## Zn4CaSi3 (P4/mmm)
HSE06 results
theoretical band gap: 0.0 eV